First-principles data

Crystal; Case; Functional; Remark; E_diss at 0 K [eV]
gas-phase dissociation GaH2Et⁺ → GaHEt⁺ + H; -; ωB97M-V//ωB97X-D3(BJ); not checked against measurements; 0.96
the gas-phase dissociation SnHMe2⁺ → SnMe2⁺ + H; -; ωB97M-V//ωB97X-D3(BJ); not checked against measurements; 2.95
gas-phase dissociation NbCl4(SMe)⁻ → NbCl4 + SMe⁻; -; ωB97M-V//ωB97X-D3(BJ); not checked against measurements; 3.34
gas-phase dissociation SiF3(dmae)⁺ (rearranged) → SiF3 + dmae⁺ (rearranged); dmae: 2-dimethylaminoethoxo; ωB97M-V//ωB97X-D3(BJ); not checked against measurements; 2.42
the gas-phase dissociation BCl2(OH)⁻ → BCl(OH) + Cl⁻; -; ωB97M-V//ωB97X-D3(BJ); "not checked against measurements; the ion is at best metastable"; 1.28
gas-phase dissociation Cu(NEt2)⁻ → Cu + NEt2⁻; -; ωB97M-V//ωB97X-D3(BJ); not checked against measurements; 2.06
the gas-phase dissociation MoOClBr⁻ → MoOCl + Br⁻; -; ωB97M-V//ωB97X-D3(BJ); not checked against measurements; 2.74
the gas-phase dissociation SnBr2⁻ → SnBr + Br⁻; -; ωB97M-V//ωB97X-D3(BJ); not checked against measurements; 1.74
gas-phase dissociation TaCl4(acac)⁻ → TaCl3(acac) + Cl⁻; acac: acetylacetonato; ωB97M-V//ωB97X-D3(BJ); not checked against measurements; 2.51
fragmentation of gaseous TaOCl⁺ to TaCl⁺ and a neutral O atom; -; ωB97M-V//ωB97X-D3(BJ); not checked against measurements; 7.34
gas-phase dissociation Ru(acac)(CO)2⁺ → Ru(acac)(CO)⁺ + CO; acac: acetylacetonato; ωB97M-V//ωB97X-D3(BJ); "not checked against measurements; far from the other functionals"; 1.73
reaction GaCl(NH2)⁺(g) → GaCl⁺(g) + NH2(g); -; ωB97M-V//ωB97X-D3(BJ); not checked against measurements; 3.80
fragmentation pathway [SbBr2(NH2)]⁺ → SbBr(NH2) + [Br]⁺ (gas phase); -; ωB97M-V//ωB97X-D3(BJ); not checked against measurements; 5.28
gas-phase fragmentation of the SiCl⁻ anion to Si⁻ and atomic Cl; -; ωB97M-V//ωB97X-D3(BJ); not checked against measurements; 4.30
gas-phase dissociation AlH3(PMe3)⁺ (in loosely held pieces) → AlH3⁺ + PMe3; -; ωB97M-V//ωB97X-D3(BJ); not checked against measurements; 3.58
loss of Cl⁻ from gaseous SFCl⁻ to give SF; -; ωB97M-V//ωB97X-D3(BJ); not checked against measurements; 1.00